[GGA-PBE] monoclinic Ga3AsP2 (#9): avg. distance from As to its 4 NNs = 2.472 angstrom